Computed values

PBE+D4 predicts that neutral H(i) in ordered In0.75Ga0.25Se [P3m1] (32-atom cell, from the pure elements) (remark: doubtful: it includes the strain energy of another functional's geometry) has a defect formation enthalpy ΔHf of 1.36 eV.
PET-OMat-S (machine-learned potential) gives neutral V(Ga) (site 1 of 3) in ordered Ga0.75Al0.25As [P3m1] (32-atom cell, from the pure elements) a defect formation enthalpy ΔHf of 3.03 eV.
PET-OMat-S (machine-learned potential) predicts that neutral As(Ag) in Ca3Ag3PAs2 [P3] (27-atom cell, from the pure elements) has a defect formation enthalpy ΔHf of 1.18 eV.
MS2 predicts that neutral V(N) (site 2 of 3) in ordered Hf0.8Ti0.2N [R-3m] (30-atom cell, from the pure elements) (remark: doubtful: it includes the strain energy of another functional's geometry) has a defect formation enthalpy ΔHf of 3.46 eV.
LAK predicts that neutral Li(i) in barium peroxide (BaO2) [Immm] (under -1.6% of biaxial strain in the (100) plane, 24-atom cell, O-rich) (remark: doubtful: it includes the strain energy of another functional's geometry) has a defect formation enthalpy ΔHf of 1.87 eV.
PET-OMat-S (machine-learned potential) gives a neutral Nb vacancy in Nb [Im-3m] (32-atom cell, from the pure elements) a defect formation enthalpy ΔHf of 2.65 eV. When Nb (bcc, Im-3m) is measured, the vacancy formation energy is 2.65 eV.
rSCAN predicts that neutral S(i) in lead(IV) sulfide (PbS2) [I4/mcm] (24-atom cell, S-rich) (remark: doubtful: it includes the strain energy of another functional's geometry) has a defect formation enthalpy ΔHf of 1.82 eV.
PET-MAD-S 1.6 (machine-learned potential) gives neutral Ga(i) in GaCCl [P-3m1] (24-atom cell, from the pure elements) (remark: doubtful: it includes the strain energy of another functional's geometry) a defect formation enthalpy ΔHf of 0.37 eV.
PBE+D4 predicts that neutral Se(Hg) in CdHgSSe [Pmm2] (32-atom cell, from the pure elements) (remark: doubtful: it includes the strain energy of another functional's geometry) has a defect formation enthalpy ΔHf of 1.70 eV.
MACE-MPA-0 (machine-learned potential) gives a neutral Mn-on-Ni antisite in Ni4Mn3Al [Im-3m] (32-atom cell, from the pure elements) a defect formation enthalpy ΔHf of 0.76 eV.
PBEsol gives neutral Cu(Sn) in Cu2AlSn [P-6m2] (32-atom cell, from the pure elements) (remark: doubtful) a defect formation enthalpy ΔHf of 1.43 eV.
PBEsol predicts that a neutral Al-on-Ga antisite in AlGaN2 [R-3m] (28-atom cell, from the pure elements) (remark: doubtful: it includes the strain energy of another functional's geometry) has a defect formation enthalpy ΔHf of -2.34 eV.
r2SCAN gives neutral V(S) in a sheet of ordered GeS0.5Se0.5 (32-atom cell, from the pure elements) (remark: doubtful: it includes the strain energy of another functional's geometry) a defect formation enthalpy ΔHf of 2.24 eV.
PBEsol predicts that a neutral Fe vacancy in FeN [I-4m2] (under +2.4% of biaxial strain in the (001) plane, 32-atom cell, Fe-rich) (remark: doubtful) has a defect formation enthalpy ΔHf of 1.60 eV.
PBEsol gives neutral H(i) in silver orthophosphate (Ag3PO4) [P-43n] (32-atom cell, from the pure elements) a defect formation enthalpy ΔHf of 0.65 eV.
MACE-MPA-0 (machine-learned potential) gives neutral V(Te) in SnGeSTe [R3m] (28-atom cell, from the pure elements) a defect formation enthalpy ΔHf of 1.12 eV.
PET-OMat-S (machine-learned potential) gives a neutral Sn interstitial in SnGe [P21/m] (24-atom cell, Sn-rich) a defect formation enthalpy ΔHf of 1.95 eV.
r2SCAN+D3(BJ)-ATM gives neutral V(S) (site 1 of 5) in a sheet of In2Ga4SeS5 (36-atom cell, from the pure elements) a defect formation enthalpy ΔHf of 3.63 eV.
SevenNet-l3i5+D3(BJ) (machine-learned potential) predicts that neutral V(S) in a sheet of InGaSSe (36-atom cell, from the pure elements) has a defect formation enthalpy ΔHf of 1.63 eV.
SevenNet-l3i5 (machine-learned potential) predicts that neutral Cu(i) in ordered InAs0.5P0.5 [P-4m2] (32-atom cell, from the pure elements) has a defect formation enthalpy ΔHf of 0.95 eV.
PBE predicts that neutral C(N) in Hf2TiCN2 [I4/mmm] (30-atom cell, from the pure elements) has a defect formation enthalpy ΔHf of 1.44 eV.
AM05 gives neutral V(Br) in NaLiClBr [R3m] (28-atom cell, from the pure elements) (remark: doubtful: it includes the strain energy of another functional's geometry) a defect formation enthalpy ΔHf of 3.93 eV.
LDA gives neutral Zr(Ti) in ordered Zr0.5Ti0.5Si2 [Amm2] (30-atom cell, from the pure elements) a defect formation enthalpy ΔHf of -0.12 eV.
r2SCAN gives neutral V(Mo) in Mo3IrO8 [R-3] (24-atom cell, from the pure elements) (remark: doubtful: it includes the strain energy of another functional's geometry) a defect formation enthalpy ΔHf of 4.13 eV.
PBE gives neutral V(Mg) (site 2 of 2) in magnesium orthogermanate (Mg2GeO4) [P-3m1] (28-atom cell, from the pure elements) a defect formation enthalpy ΔHf of 9.89 eV.
PET-MAD-S 1.6 (machine-learned potential) gives neutral Mg(Zn) in Mg2AgZn [Fm-3m] (32-atom cell, from the pure elements) a defect formation enthalpy ΔHf of 0.23 eV.
PBEsol predicts that neutral V(Si) (next to 2 Ni, 4 Pt and 4 Si) in PtNiSi2 [P4mm] (32-atom cell, from the pure elements) has a defect formation enthalpy ΔHf of 0.71 eV.
SevenNet-0 (machine-learned potential) predicts that a neutral Mg vacancy in rutile MgF2 [P42/mnm] (under +1.5% of biaxial strain in the (001) plane, 24-atom cell, F-rich) has a defect formation enthalpy ΔHf of 1.69 eV.
MACE-MPA-0 (machine-learned potential) predicts that a neutral P vacancy (site 1 of 2) in Ga5P2AsSb2 [Cm] (30-atom cell, from the pure elements) has a defect formation enthalpy ΔHf of 2.48 eV.
TPSS predicts that neutral V(Al) (site 1 of 2) in Ga2AlAs3 [P1] (24-atom cell, from the pure elements) (remark: doubtful: it includes the strain energy of another functional's geometry) has a defect formation enthalpy ΔHf of 3.59 eV.
PBEsol predicts that a neutral O vacancy (next to 2 Hf) in Hf3ZrO8 [I-42m] (24-atom cell, from the pure elements) has a defect formation enthalpy ΔHf of 6.22 eV.
PBE+D3(BJ) predicts that neutral V(O) (next to 2 Li) in LiBiO2 [Pmm2] (under +4.5% of biaxial strain in the (100) plane (on the ordered crystal's own axes), 32-atom cell, from the pure elements) has a defect formation enthalpy ΔHf of 3.97 eV.